{"formula": "antipolar orthorhombic HfO2 (Pbca) with 3.12% of the cations replaced by Sc and 1.56% of the anions by H", "case": "0 GPa, Hf31ScO63H quasirandom supercell, single configuration", "xc": "r2SCAN+rVV10", "remark": "not checked against measurements", "shortest lattice parameter of the pseudocubic cell [Å]": 4.990, "pseudocubic lattice parameter bpc, with apc ≤ bpc ≤ cpc [Å]": 5.050, "pseudocubic long-axis length [Å]": 5.215}
{"formula": "monoclinic (P21/c) HfO2 with Y on 12.5% of the cation sites and Mo on 6.25% of the cation sites", "case": "stress-free, one quasi-random Hf26Y4Mo2O64 cell", "xc": "r²SCAN", "remark": "not checked against measurements", "shortest lattice parameter of the pseudocubic cell [Å]": 5.145, "pseudocubic lattice parameter bpc, with apc ≤ bpc ≤ cpc [Å]": 5.206, "pseudocubic long-axis length [Å]": 5.321}
{"formula": "polar orthorhombic (Pca21) HfO2 with Ti on 12.5% of the cation sites", "case": "clamped to the polar phase's (111) plane at 0% biaxial strain, in its own lowest orientation, one quasi-random Hf28Ti4O64 cell", "xc": "DFT-LDA", "remark": "not checked against measurements", "shortest lattice parameter of the pseudocubic cell [Å]": 4.933, "pseudocubic lattice parameter bpc, with apc ≤ bpc ≤ cpc [Å]": 4.966, "pseudocubic long-axis length [Å]": 5.159}
{"formula": "Hf0.5Zr0.5O2 in the monoclinic P21/c phase, La substituting on 6.25% of cation sites and H on 3.12% of anion sites", "case": "0 GPa, Hf15Zr15La2O62H2 quasirandom supercell, single configuration", "xc": "GGA-PBEsol", "remark": "not checked against measurements", "shortest lattice parameter of the pseudocubic cell [Å]": 5.141, "pseudocubic lattice parameter bpc, with apc ≤ bpc ≤ cpc [Å]": 5.223, "pseudocubic long-axis length [Å]": 5.296}